First-principles data

Within rev-vdW-DF2, CaRhSi (100) (P4/nmm) (film 6.1 angstroms in thickness) (remark: doubtful: it includes the strain energy of another functional's geometry) is found to have an E_surf of 1.4 J m⁻².